Computed values

formula & symmetry & system & theory & remark & result \\
\hline
Mg2BaO3 & Immm & - & GGA-PBEsol & - & lattice constant a 3.569 Å; b-axis length 4.181 Å; c lattice constant 10.60 Å; D_calc 4.910 g/cm³; average nearest-neighbor distance ⟨dNN⟩ 2.153 Å; shortest bond length from Mg to its first coordination sphere 2.022 Å \\
Ag2Au3 & Immm & - & HSE12 & - & electronic DOS in a window of about ±0.2 eV centered on the Fermi energy 0.220 states/eV per atom \\
Al2BAs3 & I-4m2 & - & PET-OMAD-S+D3(BJ) (machine-learned potential) & - & mean κ_lat (T = 300 K) 38.16 W/(m·K); lattice thermal conductivity perpendicular to the c axis at room temperature 44.88 W/(m·K); κl,avg (300 K, no isotope scattering) 38.56 W/(m·K) \\
Co2Si (dicobalt silicide) & Fm-3m & +1% (001) biaxial strain & r²SCAN & doubtful & net spin moment 0.3 μ_B/atom \\
PdAl2 & Fm-3m & - & r2SCAN+SOC & - & cell volume per atom 17 Å^3/atom \\
B19 RhMo & - & +2.4% [010] uniaxial strain, lateral dimensions fixed & r²SCAN & without LO-TO splitting & highest Γ-point phonon frequency 208 cm^-1 \\
ScGaSrS4 & P4/nbm & in the SrGaAlS4 lattice & GGA-PBEsol & without LO-TO splitting & highest Γ-point phonon frequency 425 cm^-1 \\
AgTaO3 & C2/m & - & HISS & - & calculated minimum direct band gap 3.997 eV \\
LiTi3 & P4/mmm & - & LDA (VWN) & - & electronic DOS in a window of about ±0.2 eV centered on the Fermi energy 1.246 states/eV per atom; ⟨vF⟩ 1.696 10⁵ m/s \\
In4ZnSb4S & R3m & - & PET-OMat-S (machine-learned potential) & without LO-TO splitting & highest Γ-point phonon frequency 274 cm^-1 \\
SnSb2S2Te2 & R3m & +2.4% [1-100] uniaxial strain, lateral dimensions fixed & rVV10 & without LO-TO splitting & highest Γ-point phonon frequency 220 cm^-1 \\
InBaSi2Ge & Imm2 & - & HSEsol & - & calculated VBM–CBM gap 0.0 eV \\
Ag3Pt & I4/mmm & - & rMS-RPBEl & - & formation energy per atom 0.0 eV per atom \\
Ru3Cu2Al5 & P2/m & - & r2SCAN+rVV10 & - & formation energy per atom -0.6 eV per atom \\
Al3InP3Sb & P3m1 & - & r²SCAN & - & D_calc 3.567 g/cm³; average nearest-neighbor distance ⟨dNN⟩ 2.436 Å; lattice constant a 4.058 Å; c lattice constant 13.40 Å; average of the 4 shortest interatomic distances from the Sb site 2.597 Å \\
MgIn2ZrN4 & I-42m & - & r²SCAN & - & cell volume per atom 15 Å^3/atom \\